Calculated properties

Compound & System & Functional & Remark & Theoretical energy band gap (counting any defect levels) [eV] \\
\hline
charge-compensated Na-doped tetragonal Hf0.5Zr0.5O2 (P42/nmc) with Na on 6.25% of cation sites and vacancies on 4.69% of O sites & fully relaxed, single Hf15Zr15Na2O61 SQS & LDA & not checked against measurements; the tetragonal cell is distorted, and is tetragonal only on average & 3.9 \\
antipolar orthorhombic (Pbca) Hf0.25Zr0.75O2 with Sc on 6.25% of the cation sites and compensating vacancies on 1.56% of the O sites & stress-free, one quasi-random Zr23Hf7Sc2O63 cell & HSE06 on r2SCAN+rVV10 geometries & not checked against measurements & 5.1 \\